vacuum-separated ZrO2 (111) slab containing 6 cation planes and constructed from the non-centrosymmetric orthorhombic structure (space group Pca2_1), polar c axis, 1 OH⁻ and 1 H⁺ on the positive and negative faces respectively, doping 2 Al_Zr and 1 O vacancy per 46 Å², dopants in the slab center
functional: r2SCAN+rVV10
remark: not checked against measurements
solution energy relative to corundum and monoclinic ZrO2: 1.312 eV per Al

vacuum-separated HfO2 (010) slab containing 6 cation planes and constructed from the non-centrosymmetric orthorhombic structure (space group Pca2_1), polar axis c, 2×1 cell, bare, doped with 1 Al for Hf and 1 interstitial H per 53 Å² cell, dopants in the second cation layer at the face with the higher vacuum level before doping
functional: one-shot HSE06 on r2SCAN+rVV10 orbitals and geometries
remark: not checked against measurements
solution energy (corundum and H2O consumed, monoclinic HfO2 formed): -0.452 eV per Al